According to r²SCAN with a full core hole, an O atom (neighbours Ga at 1.79 Å (which has 3 O), Ga at 1.87 Å (4 O), Zn at 2.01 Å (4 O); 3.62 Å from the defect) at an O vacancy (charge +2; the missing O was bonded to 1 In, 1 Ga and 1 Zn; nearest metals In at 2.1 Å, Zn at 2.3 Å, Ga at 2.6 Å, Ga at 3.7 Å and Ga at 3.9 Å) in amorphous multicomponent oxide with In, Ga and Zn cations in a mole ratio of 1:2:1 (1 eV broadening, energy scale calibrated to ZnO's measured peak) (remark: such values missed their lab check; a learned potential made the glass) has an O K-edge XANES onset energy at σ = 0.25 Mb of 531.89 eV, a center of mass of the O K-edge XAS spectrum between 528 and 548 eV of 538.80 eV, an oxygen K-edge absorption peak energy (1st of 2 peaks) of 534.1 eV and an absorption peak position E_peak at the O K edge (peak 2 of 2) of 538.3 eV. According to r²SCAN with half a core hole, an O atom (neighbours Zn at 1.89 Å (which has 2 O), Zn at 1.92 Å (4 O), Zn at 1.95 Å (4 O); 2.8 Å from the defect) at an O vacancy (charge 0; the missing O was bonded to 4 Zn; nearest metals Zn at 1.4 Å, Zn at 1.4 Å, Zn at 1.7 Å, Zn at 3.1 Å and Zn at 3.4 Å) in amorphous gallium zinc oxide with an atomic Ga:Zn ratio of 1:2 (1 eV broadening, energy scale calibrated to ZnO's measured peak) (remark: such values missed their lab check; a learned potential made the glass) has an O K-edge XANES onset energy at σ = 0.25 Mb of 531.01 eV, a center of mass of the O K-edge XAS spectrum between 528 and 548 eV of 538.62 eV, an oxygen K-edge absorption peak energy (1st of 3 peaks) of 533.8 eV, an absorption peak position E_peak at the O K edge (peak 2 of 3) of 536.2 eV and a position of the 3rd of 3 oxygen K-edge X-ray absorption peaks of 539.8 eV. At the LAK with a full core hole on r²SCAN geometries level, an O atom (neighbours Ga at 1.87 Å (which has 5 O), Ga at 1.87 Å (4 O), Ga at 1.96 Å (5 O)) in amorphous InGaZnO4 of low density (4.75 g/cm³) (defect-free, quenched sample 7, 1 eV broadening, energy scale calibrated to ZnO's measured peak) (remark: such values missed their lab check; a learned potential made the glass) shows an O K-edge XANES onset energy at σ = 0.25 Mb of 533.27 eV, a center of mass of the O K-edge XAS spectrum between 528 and 548 eV of 538.76 eV, an oxygen K-edge absorption peak energy (1st of 2 peaks) of 535.0 eV and an absorption peak position E_peak at the O K edge (peak 2 of 2) of 537.5 eV. At the r²SCAN with half a core hole level, the O atom (of those within 4 Å) whose 1s level changes most at an O vacancy (charge +2) in amorphous indium gallium oxide with an atomic In:Ga ratio of 1:1 (remark: such values missed their lab check; a learned potential made the glass; some sites aren't minima in HSE06; some sites include a lasting rearrangement of the glass) shows an onset energy E_onset of the O K absorption edge at 0.25 Mb (average of the 3 sites with a first coordination shell of 3 In, 1 eV broadening, calibrated against the measured ZnO peak) of 531.01 eV, an average O K-edge XAS onset for the 9 atoms with 3 In and 1 Ga nearest neighbors (σ_abs = 0.25 Mb, 1 eV broadening, calibrated against the measured peak of ZnO) of 531.65 eV, an onset energy E_onset of the O K absorption edge at 0.25 Mb (average of the 3 sites with a first coordination shell of 4 In, 1 eV broadening, calibrated against the measured ZnO peak) of 531.45 eV, an average O K-edge XAS onset for the 9 atoms with 1 In and 2 Ga nearest neighbors (σ_abs = 0.25 Mb, 1 eV broadening, calibrated against the measured peak of ZnO) of 532.20 eV, an E_centroid (O K-edge XAS, 528–548 eV, 1 eV broadening, calibrated to expt. ZnO peak, avg. of 38 sites) of 538.70 eV and an O K-edge absorption centroid (528–548 eV, 1 eV broadening, calibrated to the measured ZnO peak, minimum over 38 sites) of 537.87 eV. According to r²SCAN with half a core hole, an O atom (neighbours Zn at 1.97 Å (which has 4 O), Zn at 2.01 Å (4 O), In at 2.11 Å (5 O), In at 2.22 Å (5 O)) in amorphous indium zinc oxide with an atomic In:Zn ratio of 1:5 (defect-free, quenched sample 3, 1 eV broadening, energy scale calibrated to ZnO's measured peak) (remark: such values missed their lab check; a learned potential made the glass) has an O K-edge XANES onset energy at σ = 0.25 Mb of 531.31 eV, a center of mass of the O K-edge XAS spectrum between 528 and 548 eV of 538.80 eV, an oxygen K-edge absorption peak energy (1st of 3 peaks) of 535.3 eV, an absorption peak position E_peak at the O K edge (peak 2 of 3) of 538.4 eV and a position of the 3rd of 3 oxygen K-edge X-ray absorption peaks of 543.8 eV. At the r²SCAN with half a core hole level, an O atom (neighbours Zn at 1.94 Å (which has 4 O), Zn at 1.95 Å (4 O), In at 2.08 Å (5 O)) in amorphous indium zinc oxide with an atomic In:Zn ratio of 2:1 (defect-free, quenched sample 7, 1 eV broadening, energy scale calibrated to ZnO's measured peak) (remark: such values missed their lab check; a learned potential made the glass) shows an O K-edge XANES onset energy at σ = 0.25 Mb of 531.15 eV, a center of mass of the O K-edge XAS spectrum between 528 and 548 eV of 538.56 eV, an oxygen K-edge absorption peak energy (1st of 3 peaks) of 533.9 eV, an absorption peak position E_peak at the O K edge (peak 2 of 3) of 538.2 eV and a position of the 3rd of 3 oxygen K-edge X-ray absorption peaks of 547.0 eV. At the r²SCAN with half a core hole level, an O atom (of a hydroxyl; neighbours Ga at 1.87 Å (which has 4 O), Ga at 2.06 Å (5 O); H at 0.972 Å; 0.97 Å from the defect) at interstitial H (charge +1; as a hydroxyl; nearest metals Ga at 2.4 Å, Ga at 2.4 Å, Ga at 2.9 Å, Ga at 3.1 Å and Ga at 3.7 Å) in amorphous gallium zinc oxide with an atomic Ga:Zn ratio of 1:1 (1 eV broadening, energy scale calibrated to ZnO's measured peak) (remark: such values missed their lab check; a learned potential made the glass) shows an O K-edge XANES onset energy at σ = 0.25 Mb of 534.30 eV, a center of mass of the O K-edge XAS spectrum between 528 and 548 eV of 540.19 eV, an oxygen K-edge absorption peak energy (1st of 2 peaks) of 538.4 eV and an absorption peak position E_peak at the O K edge (peak 2 of 2) of 546.0 eV. At the r²SCAN with half a core hole level, an O atom (neighbours Ga at 1.89 Å (which has 4 O), Zn at 1.91 Å (3 O), Ga at 2.03 Å (3 O); 2.69 Å from the defect) at an O vacancy (charge 0; the missing O was bonded to 2 Ga and 1 Zn; nearest metals Ga at 1.5 Å, Ga at 1.7 Å, Zn at 2.6 Å, Zn at 3.2 Å and Ga at 3.6 Å) in amorphous gallium zinc oxide with an atomic Ga:Zn ratio of 2:1 (1 eV broadening, energy scale calibrated to ZnO's measured peak) (remark: such values missed their lab check; a learned potential made the glass) shows an O K-edge XANES onset energy at σ = 0.25 Mb of 532.06 eV, a center of mass of the O K-edge XAS spectrum between 528 and 548 eV of 538.64 eV, an oxygen K-edge absorption peak energy (1st of 3 peaks) of 533.5 eV, an absorption peak position E_peak at the O K edge (peak 2 of 3) of 537.6 eV and a position of the 3rd of 3 oxygen K-edge X-ray absorption peaks of 541.9 eV.